We ran HSE06 hybrid DFT on RuBeSi in I4mm and found that its minimum vertical separation between the two lowest conduction bands near the CBM (HSE06, up to 5 eV) is 2.18 eV.
When Cs1 Ir4 O24 Rb3 Ta4 in #5 is calculated with r2SCAN meta-GGA, the shear modulus is 79 GPa and the elastic modulus is 195 GPa.